DFT results

amorphous InGaZnO4 (cooled at 3 K/ps), O atom (bonded to 3 In and 1 Ga; 2.52 Å from the defect) at an O vacancy holding one H (charge -1; as H on metal; the missing O was bonded to 2 In, 1 Ga and 1 Zn; nearest metals In at 1.3 Å, In at 2.1 Å, Ga at 2.3 Å, Zn at 2.7 Å and Ga at 3.4 Å) by r2SCAN (remark: such values missed their lab check; a learned potential made the glass; metals trap two of the electrons, and in HSE06 such forms are almost never as stable as charge +1) → ¹⁷O quadrupole coupling constant (C_Q) -3.15 MHz, EFG asymmetry parameter η 0.39
a-SiO2 with an OH site density of 4.1 sites/nm², Mo(CO)6 adsorbed on a full inhibitor layer of 1,2,4-triazole (bound by triazole + OH* → C2H2N3* + H2O; 3.4 per nm²), less one molecule per cell,, supercell area of 1.45 nm² by r²SCAN+rVV10 (remark: one patch of a glass that a learned potential made; the slab has a lower form) → nearest-neighbour distance from the molecule's O to inhibitor H 2.48 Å, height of the precursor's Mo relative to the undisturbed layer's topmost non-H atom 0.4 Å, net charge of the adsorbed molecule by Bader charge analysis -0.02 e